Computed values

Q: What does r²SCAN+U+rVV10 give for C$_{2}$H$_{7}$Cl$_{2}$MnNO$_{2}$ (No. 15)?
A: The mean Mn spin magnetic moment including the spin polarization it induces is 5 μB.

Task: estimate the r²SCAN result for Ti$_{2}$AgAl (No. 123).
Answer: mean Ti spin magnetic moment including the spin polarization it induces 0.94 μB